First-principles data

| compound | symmetry | system | method | remark | result | expt. |
|---|---|---|---|---|---|---|
| AgInS2 | R-3m | at 4 GPa | vdW-DF2 | doubtful: the gap is so narrow that the bands may be crossed or inverted | calculated band gap 0.0 eV | AgInS2 (chalcopyrite, I-42d) at ambient pressure: band gap = 1.9 eV (298 K, low-temperature form) |
| tetragonal La-Ag-Cd compound La5Ag4Cd | P4/mmm | (001) in-plane biaxial strain of +1% | PBEsol | - | density of states within about 0.2 eV of the Fermi level 1.125 states/eV per atom; mean in-plane stress, positive in tension 0.326 GPa | - |
| monoclinic C6H8I2N2Ni | P2/c | - | rVV10 | - | volume 14 Å³/atom | - |
| monoclinic rubidium silver gold sulfide (RbAg2AuS2) | C2/m | ordering with C2/m symmetry, 33% of pairs unlike | MACE-MPA-0 (machine-learned potential) | - | shear modulus (Hill average) 4.02 GPa; Young's modulus (Hill average) 10.94 GPa; highest zone-centre vibration of the computed cell 358.1 cm⁻¹; energy relative to the C2/m order with 67% unlike pairs 7.531 meV/atom; Poisson's ratio (Hill average) 0.360; longitudinal speed of sound in a polycrystal 1.918 km/s | - |